Calculated properties

formula & symmetry & theory & V/N [A^3/atom] \\
\hline
TiIrCoIn & F-43m & OFR2 & 14.8 \\